DFT results

optB86b-vdW on r2SCAN geometries gives Ni in solid solution in cobalt disilicide (Fm-3m) (chemical potentials bounded by the elemental phases or spontaneous vacancy formation, competing compounds not considered) (remark: the same calculation in r2SCAN missed its lab check; this route is in doubt) an equilibrium activation energy of diffusion by Co vacancies, from its most stable site (Co-rich) of 5.30 eV, an equilibrium activation energy of diffusion by Si vacancies, from its most stable site (Co-rich) of 4.04 eV, an equilibrium activation energy of diffusion by Co vacancies, from its most stable site (Si-rich) of 3.27 eV and an equilibrium activation energy of diffusion by Si vacancies, from its most stable site (Si-rich) of 6.04 eV.